nonpolar o-phase (Pbcn) HfO₂ (001) film with 6 layers of metal ions and vacuum on both sides, Miller indices referred to a 4.9 × 5.7 × 5.2 Å cell, 2 H₂O adsorbed per 28 Å² surface cell on each side by PBEsol on r2SCAN+rVV10 geometries (remark: the same calculation in r2SCAN+rVV10 missed its lab check) -> surface energy σ (mean of both faces, relative to the crystal and free H2O at 0 K) -0.32 J/m^2, binding energy per adsorbed H₂O relative to the pristine film (negative for favorable binding) -1.732 eV